Calculated properties

transition-state theory on HSE06-D3(BJ)//r2SCAN+rVV10 gives the reaction N-H* + RuCp2 → N-Ru(C5H5)* + CpH (first ligand exchange) on β-Si3N4(0001) with 6.0 NH2 and 6.0 NH per nm² (1.50 nm² cell) (remark: r2SCAN+rVV10 missed its lab check on barriers; the products lie above the transition state) a log10[k(100 °C)/s⁻¹], starting from the adsorbed state of -24.0, a log10[k(200 °C)/s⁻¹], starting from the adsorbed state of -16.3, a log10[k(300 °C)/s⁻¹], starting from the adsorbed state of -11.2 and a log10[k(400 °C)/s⁻¹], starting from the adsorbed state of -7.7. transition-state theory on r2SCAN+rVV10 gives the reaction SiH2I2(g) → SiH2I* + I* (dissociative adsorption) at two neighbouring rebonded atoms at a step's foot (bare Si and bare Si) on otherwise H-covered Si(001)-2×1 with rebonded SB steps (4.73 nm² cell) (remark: this method missed its lab check on barriers) a log10[k(800 °C)/s⁻¹], starting from the adsorbed state of 11.9 and a log10[k(1000 °C)/s⁻¹], starting from the adsorbed state of 12.0. transition-state theory on HSE06-D3(BJ)//r2SCAN+rVV10 gives the reaction GeH3* → GeH2* + H* (decomposition of an adsorbed fragment; the group's H moves to a surface Si atom that is three or more bonds from its site, and its Ge atom bonds to a surface Ge atom that is two bonds from its site) at the two atoms of one dimer (Si-GeH3 and Si-H) on otherwise clean Si(001)-2×1 with one Ge atom in the nearest top site of the same kind that isn't bonded to the site (in-plane supercell area 2.36 nm²) (remark: r2SCAN+rVV10 missed its lab check on barriers; a bare dimer is flat rather than buckled in some state; a lower path may exist; a spin crossing wasn't calculated; a structure isn't fully relaxed) a log10 of the rate constant in s⁻¹ at 400 °C of 7.3, a log10 of the rate constant in s⁻¹ at 600 °C of 8.5, a log10 of the rate constant in s⁻¹ at 800 °C of 9.3 and a log10 of the rate constant in s⁻¹ at 1000 °C of 9.8. transition-state theory on ωB97M-V//r2SCAN+rVV10 with a CCSD(T) cluster correction gives the reaction O-H* + SiH2I2 → O-SiH2I* + HI (first ligand exchange) on amorphous SiO2 with 4.1 OH per nm² (1.45 nm² cell) (remark: r2SCAN+rVV10 missed its lab check on barriers; one patch of a glass that a learned potential made) a log10[k(300 °C)/s⁻¹], starting from the adsorbed state of 2.6 and a log10[k(400 °C)/s⁻¹], starting from the adsorbed state of 3.9. transition-state theory on RPBE//r2SCAN+rVV10 predicts that the reaction BH2* → BH* + H* (decomposition of an adsorbed fragment; the group's H moves to a surface Si atom that is two bonds from its site) at two neighbouring top atoms (Si-BH2 and bare Si) on 4H-SiC(0001) with H on all other sites (in-plane supercell area 0.98 nm²) (remark: r2SCAN+rVV10 missed its lab check on barriers) has a log10 of the rate constant in s⁻¹ at 1100 °C of 10.1, a log10 of the rate constant in s⁻¹ at 1350 °C of 10.5 and a log10 of the rate constant in s⁻¹ at 1600 °C of 10.8. transition-state theory on r2SCAN+rVV10 gives the etch step *RuO2 + *Cl → RuO2Cl(g) (the Ru is an adatom, and takes Cl from the terrace) on Ru(0001) bearing 1.0 terrace Cl per nm² (1.01 nm² slab cell) (remark: not checked against measurements; a structure isn't fully relaxed; the products lie above the transition state) a log10(k/s⁻¹) from the start of the reaction path at 25 °C of -4.7, a log10(k/s⁻¹) from the start of the reaction path at 250 °C of 3.2 and a log10(k/s⁻¹) from the start of the reaction path at 600 °C of 7.4. transition-state theory on rev-vdW-DF2//r2SCAN+rVV10 gives the reaction H* + H* → H2(g) (recombinative desorption) at two top atoms that surface each other across a trough (Ga-H and As-H) on otherwise adsorbate-free GaAs(110) surface (in-plane supercell area 1.35 nm²) (remark: r2SCAN+rVV10 missed its lab check on barriers) a log10 of the rate constant in s⁻¹ at 400 °C of 9.5, a log10 of the rate constant in s⁻¹ at 550 °C of 10.1 and a log10 of the rate constant in s⁻¹ at 700 °C of 10.6. transition-state theory on rev-vdW-DF2//r2SCAN+rVV10 predicts that the etch step (*Ge)2(*GeCl)GeCl + H2O(g) + H2O(g) → (*Ge)2(*GeCl)Ge(OH) + HCl(g) + H2O(g) (H2O replacing Cl, with a second H2O as the proton's relay) on dimerized Ge(100)-(2×1) with one terminal Ge-Cl bond per dimer atom (A_cell = 1.28 nm²) (remark: r2SCAN+rVV10 missed its lab check on barriers; a higher saddle may lie on the way; a lower path may exist; the products lie above the transition state; the saddle may be that of another motion) has a log base 10 of the per-second reaction rate constant of the adsorbed species at 25 °C of -2.6, a log base 10 of the per-second reaction rate constant of the adsorbed species at 250 °C of 3.3 and a log base 10 of the per-second reaction rate constant of the adsorbed species at 600 °C of 6.4. transition-state theory on r2SCAN+rVV10 gives the reaction O-H* + AlMe2Cl → O-AlMeCl* + CH4 (first ligand exchange) on hydroxylated monoclinic HfO2(001), with 7.6 bridging OH per nm² (1.06 nm² cell) (remark: this method missed its lab check on barriers) a log10[k(100 °C)/s⁻¹], starting from the adsorbed state of 8.4, a log10[k(200 °C)/s⁻¹], starting from the adsorbed state of 9.3, a log10[k(300 °C)/s⁻¹], starting from the adsorbed state of 9.9 and a log10[k(400 °C)/s⁻¹], starting from the adsorbed state of 10.3. transition-state theory on r2SCAN+rVV10 gives the reaction CH3* + H* → CH4(g) (recombinative desorption) at two neighbouring top atoms (Sc-CH3 and Ga-H) on GaN(0001) with co-adsorbed H on surrounding sites (θ_H = 0.75 ML, cell area 1.05 nm²) (remark: this method missed its lab check on barriers) a log10 of the rate constant in s⁻¹ at 700 °C of 5.9, a log10 of the rate constant in s⁻¹ at 900 °C of 7.1 and a log10 of the rate constant in s⁻¹ at 1100 °C of 7.9. transition-state theory on ωB97M-V//r2SCAN+rVV10 gives the ligand transfer F* + Si(CH3)4 → CH3* + SiF(CH3)3, which hands CH3 to a top Hf atom (originally bonded to 6 F) on HfF4 in amorphous form (1.39 nm² slab cell) (remark: r2SCAN+rVV10 missed its lab check on barriers; one site of one small amorphous model; the barrier may be largely the molecule's release from another site) a log10 of the kinetic constant in s⁻¹ for the adsorbed molecule passing over the barrier at 150 °C of -4.5, a log10 of the kinetic constant in s⁻¹ for the adsorbed molecule passing over the barrier at 250 °C of -1.5 and a log10 of the kinetic constant in s⁻¹ for the adsorbed molecule passing over the barrier at 350 °C of 0.6. transition-state theory on rev-vdW-DF2//r2SCAN+rVV10 predicts that the etch step *AlF + *N + HF(g) + H2O(g) → *AlF-F + *N-H + H2O(g) (HF splitting its H-F bond over AlF and N, with H2O as the proton's relay) on AlN(10-10) with each surface Al terminated by one F and each surface N by one H (A_cell = 0.93 nm²) (remark: not checked against measurements; the products lie above the transition state) has a log base 10 of the per-second reaction rate constant of the adsorbed species at 25 °C of -27.0, a log base 10 of the per-second reaction rate constant of the adsorbed species at 250 °C of -11.0 and a log base 10 of the per-second reaction rate constant of the adsorbed species at 600 °C of -2.4. transition-state theory on RPBE//r2SCAN+rVV10 gives the reaction O-H* + AlMe2(OiPr) → O-AlMe(OiPr)* + CH4 (first ligand exchange) on hydroxylated α-Al2O3(0001), with 15.3 bridging OH per nm² (1.37 nm² cell) (remark: r2SCAN+rVV10 missed its lab check on barriers) a log10[k(100 °C)/s⁻¹], starting from the adsorbed state of 2.4, a log10[k(200 °C)/s⁻¹], starting from the adsorbed state of 4.5, a log10[k(300 °C)/s⁻¹], starting from the adsorbed state of 5.9 and a log10[k(400 °C)/s⁻¹], starting from the adsorbed state of 6.8. transition-state theory on rev-vdW-DF2//r2SCAN+rVV10 predicts that the etch step *NH2 + *NH → *N + NH3(g) (NH3 forming from NH2 and a neighbouring NH; once the site has reacted with 3 HCl) on pristine GaN(10-10) (A_cell = 0.99 nm²) (remark: not checked against measurements; the initial surface may have a lower form; the products lie above the transition state) has a log10(k/s⁻¹) for barrier crossing at 25 °C of -34.6, a log10(k/s⁻¹) for barrier crossing at 250 °C of -13.7 and a log10(k/s⁻¹) for barrier crossing at 600 °C of -2.6.